Simulation summary

Q: What does r2SCAN+D4 give for SrZn2GaSi [I4mm]?
A: The formation energy from the elements is -0.4 eV/atom.

Task: estimate the PBEsol result for Co3Ag3SeS5 [Cm, no. 8].
Answer: V/N 17 Å^3/atom

Task: estimate the PBEsol result for Cd4SrSe2S3 [Immm, no. 71].
Answer: softest optical mode frequency at q = 0 (negative if unstable) -86.19 cm^-1

Q: What does HSE06 give for Sc3LuO6 [P3m1]?
A: The volumetric mass density is 5.897 g/cc, the nearest-neighbor distance averaged over all atoms is 2.127 angstrom, the lattice parameter a is 3.418 angstrom, the lattice constant c is 11.29 angstrom and the mean distance between the Sc site and its first-shell neighbors is 2.205 angstrom.

Task: estimate the SevenNet-0 (machine-learned potential) result for BaZn2SiSn [I4mm].
Answer: softest optical mode frequency at q = 0 (negative if unstable) 27.45 cm^-1

Task: estimate the HSE06 result for Ti6CuRu2Zn3 [Cmmm].
Answer: computed Eg 0.0 eV

Q: What does r²SCAN give for NbLaMg2O6 [R3, no. 146]?
A: The V/N is 12 Å^3/atom.

Q: What does rev-vdW-DF2 give for SrCaLa4C2Sn2 [I4/mmm, no. 139] (remark: doubtful: it includes the strain energy of another functional's geometry)?
A: The energy of mixing ΔE_mix (reference states: CaLa2CSn and SrLa2CSn, both in space group P4/mmm) is 2.578 meV per atom.

Task: estimate the r2SCAN+D3(BJ) result for ZnSr2O3 [Pnma, no. 62] (+2% biaxial strain in the (100) plane).
Answer: average high-frequency dielectric constant 3.768 and directionally averaged long-wavelength refractive index 1.941

Task: estimate the PBEsol+D3(BJ) result for Cs3BrI2 [P-3m1].
Answer: formation energy from the elements -1.9 eV/atom

Q: What does DD-r2SCANH give for A-type Y2O3 [P-3m1, no. 164] (+2.4% biaxial strain in the (0001) plane, other dimensions held)?
A: The computed direct gap Eg,dir is 6.832 eV.
In the lab, unstrained Y2O3 (cubic, Ia-3) shows a band gap of 5.6 eV.

Q: What does mBEEF give for NiAs-type NbS [P63/mmc]?
A: The density of states N(E) averaged over approximately EF ± 0.2 eV is 0.632 states/eV per atom and the Fermi velocity averaged over the Fermi surface is 5.548 10⁵ m/s.

Q: What does PBEsol give for Cr4MnNiSe8 [F-43m, no. 216] (remark: doubtful; without LO-TO splitting)?
A: The highest Γ-point phonon frequency is 275 cm^-1.

Task: estimate the PET-OMat-S (machine-learned potential) result for TaCrSiC3 [P3m1].
Answer: softest optical mode frequency at q = 0 (negative if unstable) 90.69 cm^-1

Task: estimate the HSE06 result for Si3C [P-3m1, no. 164].
Answer: V/N 15 Å^3/atom

Task: estimate the LDA result for Ta5V [P4/mmm].
Answer: density of states N(E) averaged over approximately EF ± 0.2 eV 1.372 states/eV per atom